First-principles data

With PBEsol+DMFT, we obtain for LiScRhSb [F-43m] a largest screened d-shell local moment in the paramagnetic phase of 0.013 μB and a largest instantaneous d-shell magnetic moment of 1.125 μB.
With PBEsol+DMFT, we obtain for Pt2PdV [P4/mmm, no. 123] a largest screened d-shell local moment in the paramagnetic phase of 1.320 μB, a largest instantaneous d-shell magnetic moment of 2.206 μB and a mass enhancement m*/m of 2.099.
With PBEsol+DMFT, we obtain for TiTe [Pnma] a largest screened d-shell local moment in the paramagnetic phase of 0.259 μB, a largest instantaneous d-shell magnetic moment of 1.707 μB and a mass enhancement m*/m of 1.355.
With PBEsol+DMFT, we obtain for L12 Pt3Mn [Pm-3m, no. 221] (-1% biaxial strain in the (111) plane) a largest screened d-shell local moment in the paramagnetic phase of 3.929 μB and a largest instantaneous d-shell magnetic moment of 4.040 μB.
With PBEsol+DMFT, we obtain for WV [Fd-3m, no. 227] (on the lattice of TaW) a largest screened d-shell local moment in the paramagnetic phase of 0.385 μB, a largest instantaneous d-shell magnetic moment of 1.935 μB and a mass enhancement m*/m of 1.322.
Calculations on L10 FePt [P4/mmm] with PBEsol+DMFT yield a largest screened d-shell local moment in the paramagnetic phase of 2.673 μB and a largest instantaneous d-shell magnetic moment of 2.873 μB.
With PBEsol+DMFT, we obtain for L12-ordered Pt3Cr (+0.75% biaxial strain in the (110) plane) a largest screened d-shell local moment in the paramagnetic phase of 3.575 μB and a largest instantaneous d-shell magnetic moment of 3.807 μB.
With PBEsol+DMFT, we obtain for Heusler Co2MnSb a largest screened d-shell local moment in the paramagnetic phase of 3.601 μB and a largest instantaneous d-shell magnetic moment of 3.736 μB.
With PBEsol+DMFT, we obtain for TiNa2Cs2Te4 [C222, no. 21] a largest screened d-shell local moment in the paramagnetic phase of 0.000 μB and a largest instantaneous d-shell magnetic moment of 1.542 μB.
Calculations on FeVSb [P6_3/mmc, no. 194] (+3% uniaxial strain along [1-100]) with PBEsol+DMFT yield a largest screened d-shell local moment in the paramagnetic phase of 0.650 μB, a largest instantaneous d-shell magnetic moment of 2.022 μB and a mass enhancement m*/m of 1.700.
With PBEsol+DMFT, we obtain for ordered Cs1.5Rb0.5PdSe2 [C2, no. 5] a largest screened d-shell local moment in the paramagnetic phase of 0.000 μB and a largest instantaneous d-shell magnetic moment of 0.771 μB.
Calculations on Ta2VC3 [P4/mmm] with PBEsol+DMFT yield a largest screened d-shell local moment in the paramagnetic phase of 0.235 μB, a largest instantaneous d-shell magnetic moment of 1.796 μB and a mass enhancement m*/m of 1.190.
Calculations on Ni2FeMn3 [P4/mmm, no. 123] (+3% biaxial strain in the (110) plane) with PBEsol+DMFT yield a largest screened d-shell local moment in the paramagnetic phase of 3.625 μB and a largest instantaneous d-shell magnetic moment of 3.759 μB.
With PBEsol+DMFT, we obtain for Heusler Rh2LiSi a largest screened d-shell local moment in the paramagnetic phase of 0.016 μB, a largest instantaneous d-shell magnetic moment of 1.130 μB and a mass enhancement m*/m of 1.087.
Calculations on RuPbTeO6 [P312, no. 149] with PBEsol+DMFT yield a largest screened d-shell local moment in the paramagnetic phase of 1.688 μB and a largest instantaneous d-shell magnetic moment of 2.055 μB.
With PBEsol+DMFT, we obtain for RhTa2Si2 [P4/mbm, no. 127] a largest screened d-shell local moment in the paramagnetic phase of 0.027 μB, a largest instantaneous d-shell magnetic moment of 1.195 μB and a mass enhancement m*/m of 1.020.